monoclinic FePt₂ (C2/m) was studied in r2SCAN, where its density of states at the Fermi level with spin-orbit coupling equals 0.75 per eV per atom and its atomization energy per atom with SOC equals 5.19 eV atom⁻¹.